- CaPtWO6 [P312, trigonal]: DFT-PBEsol static dielectric constant 15.7
- PtS [P42/mmc, tetragonal], -2.4% (110) biaxial strain, out-of-plane dimension fixed: M08-HX computed band gap 4.24 eV [experimental value: unstrained PtS (P42/mmc): optical gap 0.8 eV (300 K, direct)]
- W3S2Se4 [P3m1, trigonal]: rVV10 (remark: doubtful) density of states within about 0.2 eV of the Fermi level 0.413 states/eV per atom
- ordered Mg0.5Hg0.5Te [P3m1, trigonal]: DFT-PBEsol volume 34.0 Å³/atom
- TiNbGeC [P63mc, hexagonal]: DFT (LDA) volume 13.4 Å³/atom
- Cd2Hg4Se5S [Cm, monoclinic]: MACE-MPA-0+D3(BJ) (machine-learned potential) volume 28.8 Å³/atom
- SnPtS4 [Imma, orthorhombic]: evGW0@r2SCAN computed smallest direct gap 2.061 eV
- Zn3V2O8 [Cmce, orthorhombic]: DFT-HSE06 volume 11.2 Å³/atom
- ordered In0.25Al0.75P [P3m1, trigonal]: PET-OMat-S (machine-learned potential) (remark: without LO-TO splitting) highest zone-center phonon 448 cm-1
- In3GaP2Sb2 [Pmm2]: HISS+SOC computed smallest direct gap 0.627 eV, hole mass (harmonic mean over directions) 0.111 m_e
- Nb4TaW [P2/m, monoclinic]: DFT-PBEsol computed band gap 0.00 eV
- SrHg2In2 [I4/mmm, tetragonal], fixed SrHg2Al2 cell: HSE12s density of states within about 0.2 eV of the Fermi level 0.263 states/eV per atom